MoSi₂ (space group Pnma), arsenic atom occupying a silicon lattice site (10-fold site), substituted fraction x = 1/16 | LDA | density of states within about 0.4 eV of the Fermi energy: 0.129 states/eV per atom